DFT results

compound  space group  case  theory  remark  result
amorphous In-Ga oxide (In:Ga = 1:1)  -  O atom (bonded to 2 In and 2 Ga at 1.90 to 2.20 Å), defect-free, quenched sample 6  r2SCAN  such values missed their lab check; a learned potential made the glass; the sign means little, as η is near 1  quadrupole coupling C_Q of ¹⁷O 1.54 MHz; field-gradient asymmetry η 0.90
hcp cobalt  P6₃/mmc, No. 194  gold-vacancy complex, at the lowest point of the migration energy curve  PBEsol  a rival form or path lies close; the same calculation in RPBE missed its lab check  relaxation volume 3.4 Å³
Hf₀.₂₅Zr₀.₇₅O₂:Mg (Pca2₁, 3.12% cation-site substitution, 1.56% of O sites vacant for charge balance)  -  stress-free, single Zr₂₄Hf₇MgO₆₃ special quasirandom structure, collective polarization reversal through the Pbcm intermediate with oxygen crossing the cation planes  HSE06 on r2SCAN+rVV10 geometries  not checked against measurements  switching barrier 161.9 meV per formula unit
amorphous HfO2 with 6.7 OH per nm²  -  band of the antisymmetric Hf-O stretch of O bonded to two Hf (one mode per cell) at the reacting site before the step O-HfCl3* + H2O → O-HfCl2(OH)* + HCl (earlier: HfCl4 binds at O-H and loses Cl as HCl), 1.2 nm² cell  PBEsol  one small patch, and a learned potential made the glass  mean length of the stretching bonds 1.908 Å
rutile GeO₂ (P42/mnm) doped with W on 4.17% of the Ge sites (1.5×10²¹ cm⁻³)  -  periodic charge-neutral dopants, lattice of the undoped crystal from r2SCAN, site point group mmm, no spin-orbit coupling  LAK on r2SCAN geometries  the same calculation in HSE06 missed its lab check; another form is close in energy, and other methods may prefer it; other states lie between the host-like edges  calculated change in the band gap on doping (between the host-like band edges) 0.202 eV
Sn at the coincidence interface of Ir(111) with Si-terminated 3C-SiC(111)  -  one solute atom per 0.77 nm², matched at 4:3 surface cells, rotated by 30°, SiC strained by 1.9% and 1.9%  r2SCAN  this method missed its lab check; an idealized interface, with no sites tried inside the SiC; the conductor would break within itself first; includes a transfer of charge that parted faces wouldn't have  Rice-Wang change in the work of separation per solute atom (negative if embrittling) (solute on the SiC fracture surface) -1.17 eV; change in the work of separation per area (solute on the SiC fracture surface) -0.24 J/m²
Ru substituting for Ti at the coincidence interface of C54 TiSi₂(001) with Ta-terminated WC-type TaN(0001)  -  1.38 nm² per solute atom, 7:19 coincidence of surface unit cells, 4.2° in-plane rotation, strain in TaN of -1.2% and -1.8%, a-axis shortest and c-axis longest  r2SCAN  this method missed its lab check; an idealized interface, with no sites tried inside the TaN; the host has moments that may be an artifact; the conductor would break within itself first  Rice-Wang change in the work of separation per solute atom (negative if embrittling) (solute on the TiSi2 fracture surface) -0.26 eV; change in the work of separation per area (solute on the TiSi2 fracture surface) -0.03 J/m²
reaction Al(iPr-amd)Cl2* → Al(iPr-amd)Cl* + Cl* on Al/Cu-terminated η2-CuAl(001) (axes b < c < a)  -  iPr-amd: N,N'-diisopropylacetamidinate  r2SCAN+rVV10//rev-vdW-DF2  this method puts whole depositions too far uphill  reaction energy (each species adsorbed separately) -0.45 eV